| crystal | space group | theory | remark | computed E$_g$ [eV] |
|---|---|---|---|---|
| orthorhombic TaZr$_2$C$_3$ | No. 62 | r2SCAN | - | 0.00 |
| cubic ZrFeBa$_2$O$_6$ | No. 225 | r²SCAN+U | - | 0.00 |
| C13H8N2O5 | Fdd2 | HSE06 | - | 3.42 |
| orthorhombic CrMg$_3$H$_7$ | No. 63 | HSE06 | - | 0.80 |
| monoclinic VSnKSe$_4$ | No. 6 | HSE06 | - | 1.19 |
| CrF2 | P21/c | HSE06 | - | 3.73 |
| tetragonal EuK$_2$P$_4$O$_{12}$ | No. 82 | HSE06 | - | 2.83 |
| monoclinic PuCe$_2$Cs$_3$Se$_6$ | No. 12 | r²SCAN+rVV10 | - | 0.42 |
| orthorhombic RbB$_3$O$_5$ | No. 19 | HSE06 | - | 7.34 |
| cubic Sr$_2$LiNaH$_6$ | No. 225 | HSE06 | - | 2.69 |
| monoclinic LiNiCO$_7$S | No. 4 | HSE06 | - | 2.07 |
| orthorhombic RhMg$_2$ | No. 62 | r2SCAN | - | 0.00 |
| monoclinic BiTmCl$_6$ | No. 5 | HSE06 | 4f levels left out | 5.03 |
| monoclinic PtLaCa$_2$O$_6$ | No. 14 | HSE06 | - | 0.88 |
| orthorhombic YSe$_2$S | No. 63 | HSE06 | - | 0.00 |
| MnInCr4S8 | F-43m, No. 216 | HSE06 | - | 0.00 |
| tetragonal PtFr$_4$S | No. 123 | r2SCAN | - | 1.17 |
| tetragonal SnAlAgTe$_4$ | No. 82 | r²SCAN+rVV10 | - | 0.78 |
| Na2CuF6 | P21/c | HSE06 | - | 2.22 |
| LaSbS3 | P21/c | HSE06 | - | 2.26 |
| RuSiON5H12F7 | Pc | HSE06 | - | 4.65 |
| trigonal Pd$_2$NiF$_9$ | No. 150 | HSE06 | - | 0.72 |
| triclinic C$_{12}$H$_{15}$CuN$_3$O$_5$ | No. 2 | HSE06 | - | 4.05 |
| monoclinic C$_5$H$_{12}$CdCl$_3$N | No. 9 | HSE06 | - | 5.65 |
| CsPuSn2Br8 | P-1, No. 2 | HSE06 | - | 2.96 |
| rhombohedral BaMn$_2$P$_2$O$_8$ | No. 148 | HSE06 | - | 5.67 |
| trigonal TiMnHgI$_6$ | No. 149 | HSE06 | - | 0.16 |
| monoclinic Ti$_6$C$_5$F | No. 12 | r2SCAN | - | 0.00 |
| orthorhombic Cu$_6$La$_5$ | No. 65 | r2SCAN | - | 0.00 |
| monoclinic YLaCa$_2$Te$_4$ | No. 10 | HSE06 | - | 0.00 |
| orthorhombic IrFeB | No. 43 | HSE06 | - | 0.00 |
| CuRu2O6 | P321 | HSE06 | - | 0.00 |